Simulation summary

## β-In0.25Ga1.75O3/β-AlIn0.5Ga0.5O3 on β-Ga2O3(001)
a dielectric-dependent hybrid + spin-orbit coupling results
CBM of the second layer relative to the first layer: 0.285 eV
calculated bandgap of the first layer: 4.863 eV
calculated bandgap of the second layer: 5.142 eV

## Al0.5625Ga0.4375N/Al0.4375Ga0.5625N on GaN(0001)
HSE06 + spin-orbit coupling results
CBM of the second layer relative to the first layer: -0.165 eV
calculated bandgap of the first layer: 4.217 eV
calculated bandgap of the second layer: 4.003 eV

## GaAs/In0.0625Al0.3125Ga0.625As0.875P0.125 heterojunction (substrate: GaAs(001))
HSE06 + spin-orbit coupling results
CBM of the second layer relative to the first layer: 0.245 eV
VBM of the first layer relative to the second layer: 0.218 eV
calculated bandgap of the first layer: 1.304 eV
calculated bandgap of the second layer: 1.767 eV

## In0.5625Al0.4375As0.6875P0.3125/InP heterojunction (substrate: InP(001))
HSE06 + spin-orbit coupling results
CBM of the second layer relative to the first layer: -0.265 eV
VBM of the first layer relative to the second layer: 0.140 eV
calculated bandgap of the first layer: 1.509 eV
calculated bandgap of the second layer: 1.384 eV

## InAlAs (37.5% In)/AlAsSb (62.5% Sb) heterojunction (substrate: InP(110))
HSE06 + spin-orbit coupling results
CBM of the second layer relative to the first layer: 0.161 eV
VBM of the first layer relative to the second layer: -0.439 eV
calculated bandgap of the first layer: 1.559 eV
calculated bandgap of the second layer: 1.280 eV

## SiGe (75% Ge)/Si0.09375Ge0.8125Sn0.09375 heterojunction (substrate: Ge(001))
HSE06 + spin-orbit coupling results
CBM of the second layer relative to the first layer: 0.061 eV
VBM of the first layer relative to the second layer: -0.269 eV
calculated bandgap of the first layer: 0.788 eV
calculated bandgap of the second layer: 0.580 eV

## Hg0.1875Cd0.8125S/Hg0.625Cd0.375S on InP(001)
HSE06 + spin-orbit coupling results
CBM of the second layer relative to the first layer: -0.496 eV
VBM of the first layer relative to the second layer: -0.305 eV
calculated bandgap of the first layer: 1.727 eV
calculated bandgap of the second layer: 0.926 eV

## β-Al1.5In0.5O3/β-Al0.5Ga1.5O3 on β-Al0.5Ga1.5O3(−201)
a dielectric-dependent hybrid + spin-orbit coupling results
CBM of the second layer relative to the first layer: -0.575 eV
calculated bandgap of the first layer: 6.102 eV
calculated bandgap of the second layer: 5.554 eV

## AlGaAs (12.5% Al)/AlGaAs (75% Al) heterojunction (substrate: GaAs(001))
HSE06 + spin-orbit coupling results
CBM of the second layer relative to the first layer: 0.160 eV
VBM of the first layer relative to the second layer: 0.362 eV
calculated bandgap of the first layer: 1.439 eV
calculated bandgap of the second layer: 1.961 eV

## Al0.9375Ga0.0625As0.5Sb0.5/GaSb heterojunction (substrate: GaSb(110))
HSE06 + spin-orbit coupling results
CBM of the second layer relative to the first layer: -0.178 eV
VBM of the first layer relative to the second layer: -0.581 eV
calculated bandgap of the first layer: 1.352 eV
calculated bandgap of the second layer: 0.593 eV

## AlN/AlGaN (43.75% Al) heterojunction (substrate: AlN(0001))
HSE06 + spin-orbit coupling results
CBM of the second layer relative to the first layer: -0.895 eV
calculated bandgap of the first layer: 5.636 eV
calculated bandgap of the second layer: 4.265 eV

## AlGaAs (81.25% Al)/InAlP (31.25% In) heterojunction (substrate: Al0.8125Ga0.1875As(001))
HSE06 + spin-orbit coupling results
CBM of the second layer relative to the first layer: -0.243 eV
VBM of the first layer relative to the second layer: 0.324 eV
calculated bandgap of the first layer: 1.983 eV
calculated bandgap of the second layer: 2.064 eV

## Zn0.125Mg0.875Se/ZnSe0.1875Te0.8125 on InP(001)
HSE06 + spin-orbit coupling results
CBM of the second layer relative to the first layer: 0.255 eV
VBM of the first layer relative to the second layer: -1.665 eV
calculated bandgap of the first layer: 3.296 eV
calculated bandgap of the second layer: 1.887 eV

## Ge/SiGe (25% Ge) heterojunction (substrate: Si0.75Ge0.25(001))
HSE06 + spin-orbit coupling results
CBM of the second layer relative to the first layer: -0.347 eV
VBM of the first layer relative to the second layer: 0.784 eV
calculated bandgap of the first layer: 0.583 eV
calculated bandgap of the second layer: 1.020 eV

## MgS/ZnCdS (43.75% Zn) heterojunction (substrate: ZnSe(001))
HSE06 + spin-orbit coupling results
CBM of the second layer relative to the first layer: -1.114 eV
VBM of the first layer relative to the second layer: -0.911 eV
calculated bandgap of the first layer: 4.539 eV
calculated bandgap of the second layer: 2.514 eV

## K0.5Ag0.5NbO3/KNbO3 heterojunction (substrate: KNbO3(001))
a dielectric-dependent hybrid + spin-orbit coupling results
remark: this method failed a lab check: barrier for electrons
CBM of the second layer relative to the first layer: -0.081 eV